Calculations on a substitutional W impurity at the Si site (W_{Si}) in 4H-SiC (global-minimum configuration found for each charge state) with DFT-r2SCAN (remark: not checked against measurements) yield a relaxation volume (charge 0) of 7.9 Å³, a slope of the formation energy with tensile biaxial strain in the (001) plane (charge 0) of -244 meV/% and a slope of the formation energy with tensile strain under uniaxial stress along [100] (charge 0) of -98 meV/%.
With transition-state theory on optB88-vdW//r2SCAN+rVV10, we obtain for the reaction NH2* + PhCOOH → C7H5O2* + NH3 (PhCOOH = benzoic acid) on amorphous Si3N4 with surface densities of 4.3 NH2 and 4.3 NH per nm² (cell footprint 1.16 nm², gas pressure set to 10 Pa) (remark: not checked against measurements; its edge-sharing tetrahedra may be unusually reactive; one patch of a glass that a learned potential made; the slab has a lower form) a Arrhenius activation energy of desorption of the gaseous product (250 °C) of 0.24 eV and a log10 of the rate constant of desorption of the gaseous product in s⁻¹ (250 °C) of 12.7.
Calculations on an In atom (bonded to 6 O at 2.07 to 2.41 Å) in amorphous phase of In-Ga-Zn-O with 3:2:1 cation stoichiometry (pristine, quenched model 2) with r2SCAN with semicore states (remark: such values missed their lab check, which had only other elements; a learned potential made the glass) yield a quadrupole coupling C_Q of ¹¹⁵In of 293 MHz.
With DFT-r2SCAN, we obtain for an O atom (bonded to 2 In and 1 Ga; 2.79 Å from the defect) at interstitial H (charge -1; as a hydroxyl; nearest metals Zn at 2.6 Å, Zn at 2.7 Å, Zn at 2.8 Å, In at 2.9 Å and In at 3.3 Å) in amorphous InGaZnO4 generated with a cooling rate of 270 K/ps (remark: not checked against measurements; a learned potential made the glass; metals trap two of the electrons, and in HSE06 such forms are almost never as stable as charge +1; includes a lasting rearrangement of the glass; without the cell's charged background, about 0.2 eV higher per unit of positive charge; with the core hole its sign may differ) an initial-state O 1s binding-energy shift (relative to its element's mean in the defect-free film) of 0.06 eV and an initial-state O 1s binding-energy shift (relative to the same atom without the defect) of -0.16 eV.
Calculations on a polar o-phase (Pca21) ZrO2 (101) film with 8 layers of metal ions and vacuum on both sides (polarized along c, with F⁻ and H⁺ adsorbed on the positive and negative surfaces respectively, each at a coverage of 1 per 37 Å²) with HSE06 on r2SCAN+rVV10 geometries (remark: not checked against measurements; sensitive to the arrangement of H; the k-mesh can miss a band edge) yield an electron affinity (from the bulk band edge, polarization's positive face) of 2.07 eV and an electron affinity (from the bulk band edge, polarization's negative face) of 1.32 eV.
With r2SCAN + Boltzmann transport with a constant mean free path, we obtain for AlCu3 in Pmmn (r²SCAN geometry, a < c < b setting) (remark: not checked against measurements) a transverse orbital magnetoresistance Δρ/ρ (averaged over three axes, with field times mean free path at 100 T nm) of 1.8 %, a transverse orbital magnetoresistance Δρ/ρ (averaged over three axes, with field times mean free path at 1000 T nm) of 37 %, a longitudinal orbital magnetoresistance Δρ/ρ (averaged over three axes, with field times mean free path at 100 T nm) of 0.84 % and a longitudinal orbital magnetoresistance Δρ/ρ (averaged over three axes, with field times mean free path at 1000 T nm) of 15 %.
Calculations on a C atom (in CH3O3S; bonded to 3 H and S) of reacted MeSO3H (split into CH3O3S (on Mo) and H (on O)) on Mo(110)-(2×1)-O (θ = 1/2, 3-fold hollow sites) (at a coverage of 0.89/nm²) with PBEsol ΔSCF on r2SCAN+rVV10 geometries (remark: not checked against measurements; other products may be lower; the hole is probably overscreened in this small cell) yield a core-level C 1s binding-energy shift (relative to C bonded to 3 H and S in gaseous MeSO3H, after adding the adsorbate-free surface's work function) of -0.82 eV.
With BEEF-vdW on rev-vdW-DF2 geometries, we obtain for an ordered monolayer of the phosphonic acid C6H7O3P (R-PO(OH)2 → RPO3H* + H*, R = phenyl, H* on a surface anion) on (-111) face of bare monoclinic HfO2 (remark: this kind of calculation missed its lab check; at one density or more, a proton has passed between the heads, so the equation gives their average form; at one density or more, protons moved, so the layer isn't quite the equation's product) a packing density with the lowest energy per molecule (out of 2.29 and 4.58) of 2.29 molecules/nm².
Calculations on Cu3Ba2P4 in Ibam (r2SCAN cell and atomic positions, with b > a > c) with LAK yield a ballistic conductance per area (across the (001) plane) of 0.243 ×10¹⁵ S/m², a ballistic conductance per area (across the (100) plane) of 0.280 ×10¹⁵ S/m², a ballistic conductance per area (across the (010) plane) of 0.203 ×10¹⁵ S/m², a ballistic conductance per area (across the (110) plane) of 0.262 ×10¹⁵ S/m², a ballistic conductance per area (across the (101) plane) of 0.274 ×10¹⁵ S/m² and a ballistic conductance per area (across the (011) plane) of 0.232 ×10¹⁵ S/m².
Calculations on a freestanding 1.84-nm-thick (111)-oriented thin film of CoSi2 in Fm-3m (18 atomic layers thick, terminated on each side by Si 0.77 Å above the next Co plane before relaxation, ordered top-side O adsorption at 8.2×10¹⁴ atoms/cm², [10-1] transport at 300 K) with PBEsol on rescaled r2SCAN geometries (remark: not checked against measurements) yield a ballistic conductance per width (Fermi level shifted by -0.2 eV) of 17.9 G₀/nm, a ballistic conductance per width (Fermi level shifted by -0.1 eV) of 16.9 G₀/nm, a ballistic conductance per width (Fermi level shifted by +0.1 eV) of 16.3 G₀/nm and a ballistic conductance per width (Fermi level shifted by +0.2 eV) of 15.0 G₀/nm.
With optB88-vdW//rev-vdW-DF2, we obtain for the reaction TiBr4* + Al* → TiBr3* + AlBr* on Al-terminated γ-TiAl(110) (remark: this method puts whole depositions too far uphill) a reaction energy (each species adsorbed separately) of -0.52 eV.
With DFT-r2SCAN, we obtain for substitutional N at the O site in a-InGaZnO with In:Ga:Zn = 1:2:1 (on O site, pre-defect bond distances to Ga/In/In = 1.86/2.06/2.16 Å) (remark: a learned potential made the glass; not checked against measurements, and a related check on crystals missed; the RPA puts such levels lower in energy; one site in one model; may include the glass's own relaxation) a transition level below conduction band (+1/-1) of 0.69 eV.
With HSE06 on r2SCAN+rVV10 geometries, we obtain for Ca-substituted polar orthorhombic ZrO2 with Ca on 3.12% of cation sites and 1.56% of the O sites vacant to compensate it (film orientation (111), biaxial strain -1%, one Zr31CaO63 SQS, switching path: uniform, polar ↔ spacer layer swap) a calculated band gap (at the transition state) of 5.24 eV.
With DFT (LDA), we obtain for planar-constrained hexagonal h-AlN with 33.3% of the cations replaced by Zn and 16.7% by V (fully relaxed, single Al24Zn16V8N48 SQS) (remark: not checked against measurements) an energy relative to the wurtzite phase of 147.1 meV per formula unit.
With scalar-relativistic LDA, we obtain for an isolated Pt⁰–Hg⁰ atom pair (lowest electronic state found, classical scattering, repulsive part of the potential, vs. center-of-mass energy) (remark: not checked against measurements) a momentum-transfer cross section (at 100 eV) of 5.88 Å², a momentum-transfer cross section (at 300 eV) of 3.94 Å², a momentum-transfer cross section (at 1000 eV) of 2.33 Å² and a momentum-transfer cross section (at 3000 eV) of 1.36 Å².
Calculations on the reaction TiCl4 → TiCl3* + Cl* at a full inhibitor layer of acetylacetone (enol) (bound by Hacac → C5H7O2* + ½ H2; 2.5 per nm²) on clean (0001) surface of ruthenium (lateral cell area: 1.57 nm²) with r2SCAN+rVV10 (remark: not checked against measurements; other bonds change too; the inhibitors move aside, over an unknown barrier) yield a reaction energy (from the separated reactants to the adsorbed products) of -1.27 eV.
With r2SCAN+rVV10, we obtain for enol Hacac on the unpassivated palladium (111) surface (non-dissociative adsorption, θ = 0.95 nm⁻²) a net Bader charge on the adsorbate of -0.18 e and a work function change on adsorption of -0.88 eV.
With DFT-r2SCAN, we obtain for an O vacancy with added 2 H near the interface of amorphous SiO2 on amorphous InGaZnO4 (0.8 Å into the amorphous InGaZnO4 from interface 1) (remark: one site in one model; a lower structure may be missing; the passivant doesn't stay bonded at the defect; not checked against measurements) a binding energy (positive if bound) relative to 2 free H atoms (charge +2 before and after) of 6.13 eV.
Calculations on MoO2Cl2 adsorbed on a full inhibitor layer of acetylacetone (enol) (bound by Hacac → C5H7O2* + ½ H2; 2.7 per nm²), less one molecule per cell, on clean (111) surface of copper (cell footprint 1.48 nm², gas pressure set to 10 Pa) with transition-state theory on optB88-vdW//r2SCAN+rVV10 (remark: not checked against measurements; with estimated vibrations) yield a log10 of the equilibrium fractional coverage by the intact molecule, ignoring reactions (400 °C) of -2.6.
Calculations on *SiCl2OCH(CH3)2 → *CH3CH(CH3)O + *SiCl2 on the Si-terminated (111) facet of C54-TiSi2 with RPBE//rev-vdW-DF2 yield an activation barrier from the adsorbed reactant of 0.55 eV.
With HSE06 ΔSCF on r2SCAN+rVV10 geometries, we obtain for a surface C atom (bonded to 3 H, and to C of the adsorbate; 1.4 Å above the adsorbate-free surface's top heavy atom) beside reacted acetone (turned into C4H9O (with CH3 from the slab, on Si)) on CH3-terminated amorphous SiO2 (4.1 Si-CH3 nm⁻²) (at a coverage of 0.69/nm²) (remark: its lab check passed, but had no case like this; one small patch, and a learned potential made the glass; other products may be lower) a core-level C 1s binding energy (from the vacuum level of the adsorbate-free surface, calibrated to one measured line) of 290.02 eV.
Calculations on gaseous CoH2F⁺ (quartet, rearranged, cation of: fluorodihydridocobalt) with ωB97X-D3(BJ) yield a harmonic wavenumber (mode 1 of 6 in ascending order) of 128 cm-1, a harmonic wavenumber (mode 2 of 6 in ascending order) of 191 cm-1, a harmonic wavenumber (mode 3 of 6 in ascending order) of 727 cm-1, a harmonic wavenumber (mode 4 of 6 in ascending order) of 796 cm-1, a harmonic wavenumber (mode 5 of 6 in ascending order) of 1056 cm-1 and a harmonic wavenumber (mode 6 of 6 in ascending order) of 3955 cm-1.
With DFT (LDA), we obtain for Hf0.5Zr0.5O2 with the monoclinic P21/c crystal structure (epitaxially strained to the (001) plane of the polar phase at -2% biaxial strain, in its own lowest-energy orientation, single Hf16Zr16O64 SQS) (remark: not checked against measurements) a mean static permittivity (at fixed strain) of 17.6, a static permittivity normal to the film (at fixed strain, with its long axis along the film's normal and its twofold axis in the film's plane) of 14.9, a mean optical permittivity of 5.18, a lowest principal static permittivity (at fixed strain) of 14.7, a middle principal static permittivity (at fixed strain) of 18.4 and a highest principal static permittivity (at fixed strain) of 19.7.
With DFT-PBEsol, we obtain for wurtzite Al0.75Sc0.25N with Zr on 6.25% of the cation sites and compensating vacancies on 2.08% of the cation sites ((0001) film at +2% biaxial strain, one quasi-random Al32Sc12Zr3N48 cell) (remark: not checked against measurements) a static permittivity perpendicular to c (at fixed strain) of 10.52 and a static permittivity along c (at fixed strain) of 19.60.